DFT results

Crystal, Method, Remark, Reaction free energy at 500 K and 1 bar [kJ/mol]
gas-phase reaction TiCl3(NHtBu) → TiCl3(NH2) + Me2C=CH2, ωB97M-V//PBE0-D3(BJ), not checked against measurements, -14